Calculations on a neutral V_F center (site 1 of 3) in a sheet of Ge2SnF8 (simulation box of 33 atoms) with hybrid DFT (HSE06) yield a vertical height h between the lowest and highest atoms of 3.140 Å, a mean outward relaxation of the nearest neighbours around the defect of 0.095 Å and a maximum atomic displacement in the host lattice of 1.271 Å.
With DFT (r2SCAN), we obtain for a N_S center in a sheet of germanium monosulfide (N doping level: 6.25%) a vertical height h between the lowest and highest atoms of 1.488 Å, a ⟨dNN⟩ (dopant site, 3-fold coordination) of 1.954 Å and a relative change in area per atom of -1.631 %.
With DFT-PBEsol, we obtain for a S_Cl center in a sheet of tungsten dichloride dioxide (S doping level: 12.5%) a vertical height h between the lowest and highest atoms of 4.573 Å, an avg. dopant–NN distance of 2.289 Å and a relative change in area per atom of -1.545 %.
With hybrid DFT (HSE06), we obtain for a Se_S center (site 2 of 3) in a sheet of W2S3Te (Se doping level: 4.17%) a vertical height h between the lowest and highest atoms of 3.493 Å, a ⟨dNN⟩ (dopant site, 3-fold coordination) of 2.520 Å and a relative change in area per atom of 0.276 %.
Calculations on a neutral V_Pt center in a sheet of MnPt2Se6 (simulation box of 27 atoms) with DFT (r2SCAN) yield a vertical height h between the lowest and highest atoms of 3.009 Å, a mean outward relaxation of the nearest neighbours around the defect of -0.198 Å and a maximum atomic displacement in the host lattice of 2.016 Å.
With DFT (r2SCAN), we obtain for P substituting for O in a sheet of HPbOI (25% P) a vertical height h between the lowest and highest atoms of 4.504 Å, an avg. dopant–NN distance of 1.413 Å and a relative change in area per atom of 6.089 %.
Calculations on a neutral S vacancy (next to 3 Zr) in a sheet of Zr3TiS8 (36-atom cell) with DFT (r2SCAN) yield a vertical height h between the lowest and highest atoms of 3.160 Å, a mean outward relaxation of the nearest neighbours around the defect of 0.375 Å and a maximum atomic displacement in the host lattice of 0.380 Å.
With DFT (r2SCAN), we obtain for a neutral W_Nb center (site 3 of 3) in a sheet of Nb3WSe8 (simulation box of 36 atoms) a vertical height h between the lowest and highest atoms of 3.431 Å, a mean outward relaxation of the nearest neighbours around the defect of -0.040 Å and a maximum atomic displacement in the host lattice of 0.202 Å.
With hybrid DFT (HSE06), we obtain for a neutral V_Ac center in a sheet of AcFBrI (simulation box of 36 atoms) a vertical height h between the lowest and highest atoms of 5.050 Å, a mean outward relaxation of the nearest neighbours around the defect of 0.455 Å and a maximum atomic displacement in the host lattice of 2.390 Å.
Calculations on a neutral V_Te center (site 3 of 5) in a sheet of hafnium pentatelluride (simulation box of 30 atoms) with hybrid DFT (HSE06) yield a vertical height h between the lowest and highest atoms of 4.621 Å, a mean outward relaxation of the nearest neighbours around the defect of -0.085 Å and a maximum atomic displacement in the host lattice of 1.254 Å.
With DFT-PBEsol, we obtain for a neutral V_Ra center in a sheet of RaGa2Br6 (simulation box of 36 atoms) a vertical height h between the lowest and highest atoms of 4.360 Å, a mean outward relaxation of the nearest neighbours around the defect of 0.532 Å and a maximum atomic displacement in the host lattice of 0.933 Å.
Calculations on a (0001)-oriented slab of Pt3Au2 (around 12 Å thick, {111} surface in the parent cubic setting, substitutional Ni on the outermost Pt sites) with DFT-PBEsol (remark: doubtful) yield a vertical height h between the lowest and highest atoms of 8.828 Å.
With r²SCAN+rVV10, we obtain for a sheet of Ge2SeTe (Pmc21) (2 layers) a vertical height h between the lowest and highest atoms of 8.828 Å and an avg. interlayer spacing of 6.041 Å.
Calculations on a neutral V_S center in a sheet of platinum disulfide (simulation box of 36 atoms) with hybrid DFT (HSE06) yield a vertical height h between the lowest and highest atoms of 2.482 Å, a mean outward relaxation of the nearest neighbours around the defect of -0.029 Å and a maximum atomic displacement in the host lattice of 0.079 Å.
With DFT (r2SCAN), we obtain for a neutral V_Sc center in a sheet of ScTe3 (simulation box of 32 atoms) a vertical height h between the lowest and highest atoms of 8.890 Å, a mean outward relaxation of the nearest neighbours around the defect of 0.018 Å and a maximum atomic displacement in the host lattice of 0.180 Å.
Calculations on a neutral O vacancy (next to 2 Pt and 1 Sn) in a sheet of SnPtO4 (36-atom cell) with hybrid DFT (HSE06) yield a vertical height h between the lowest and highest atoms of 2.021 Å, a mean outward relaxation of the nearest neighbours around the defect of -0.012 Å and a maximum atomic displacement in the host lattice of 0.147 Å.
Calculations on a neutral Si vacancy in a sheet of SiS (48-atom cell) with DFT (r2SCAN) yield a vertical height h between the lowest and highest atoms of 4.264 Å, a mean outward relaxation of the nearest neighbours around the defect of -0.635 Å and a maximum atomic displacement in the host lattice of 0.975 Å.
Calculations on a neutral V_Sb center in a sheet of SiSbSe3 (simulation box of 30 atoms) with DFT (r2SCAN) yield a vertical height h between the lowest and highest atoms of 3.694 Å, a mean outward relaxation of the nearest neighbours around the defect of -0.095 Å and a maximum atomic displacement in the host lattice of 0.329 Å.
Calculations on a 2D sheet of SiSSe (P2_1/c) (3-layer stack) with HSE06+D3 (remark: doubtful: the cell may not be fully relaxed) yield a vertical height h between the lowest and highest atoms of 16.26 Å and an avg. interlayer spacing of 6.427 Å.
With hybrid DFT (HSE06), we obtain for a neutral V_Si center (site 2 of 2) in a sheet of silicon diarsenide (simulation box of 48 atoms) a vertical height h between the lowest and highest atoms of 5.989 Å, a mean outward relaxation of the nearest neighbours around the defect of -0.560 Å and a maximum atomic displacement in the host lattice of 2.170 Å.
With DFT (r2SCAN), we obtain for a neutral V_Ti center (next to 5 Se and 1 Te) in a sheet of Hf2Ti2Se7Te (simulation box of 36 atoms) a vertical height h between the lowest and highest atoms of 3.546 Å, a mean outward relaxation of the nearest neighbours around the defect of -0.235 Å and a maximum atomic displacement in the host lattice of 2.244 Å.
With hybrid DFT (HSE06), we obtain for a neutral V_Br center in a sheet of RhPoBr (simulation box of 36 atoms) a vertical height h between the lowest and highest atoms of 2.924 Å, a mean outward relaxation of the nearest neighbours around the defect of 0.012 Å and a maximum atomic displacement in the host lattice of 0.069 Å.
With hybrid DFT (HSE06), we obtain for a neutral V_S center (6-fold site) in a sheet of Sb2STe2 (simulation box of 40 atoms) a vertical height h between the lowest and highest atoms of 7.890 Å and a mean outward relaxation of the nearest neighbours around the defect of 0.016 Å.
Calculations on a neutral Te_Se center in a sheet of Pt3TeS4Se (simulation box of 36 atoms) with hybrid DFT (HSE06) yield a vertical height h between the lowest and highest atoms of 2.784 Å, a mean outward relaxation of the nearest neighbours around the defect of 0.009 Å and a maximum atomic displacement in the host lattice of 0.049 Å.